Simulation summary

We ran DFT (PBE) on Pd2HgAg (C2/m) (+2% biaxial strain in the (010) plane) and found that its a is 9.536 angstrom, its lattice parameter b is 2.924 angstrom, its length of lattice vector c is 5.143 angstrom, its crystal density is 12.30 g/cm^3, its mean distance to the closest neighbouring atom is 2.878 angstrom and its minimum distance from Ag to its nearest neighbors is 2.883 angstrom.
We ran DFT (PBE) on trigonal MoVS4 (molybdenum vanadium sulfide) (P-3m1) (uniaxial strain ∥ [1-100]: +1%, transverse dimensions constant) and found that its magnetic moment per atom is 0.12 Bohr magnetons per atom.
When cubic ordered Mg0.5Zn0.5Al2O4 (F-43m) is calculated with DFT (PBE) (remark: doubtful: it includes the strain energy of another functional's geometry), the formation energy from the elements is -2.75 eV atom⁻¹.
When GeSb4Te7 (amorphous) is measured, the optical gap is 0.5 eV (film, optical transmission). We ran LDA (VWN) on hexagonal GST-147 (P-3m1) (remark: doubtful: the gap is so narrow that the bands may be crossed or inverted) and found that its calculated band gap Eg is 0.11 eV.